Simulation summary

At the HSE06 level, a neutral gallium antisite on the scandium site (Ga(Sc)) in Ga10NiCoSc2 (space group P4/mmm) (periodic cell with 28 atoms) shows a DOS near E_F (about ±0.4 eV) of 0.272 states/eV per atom.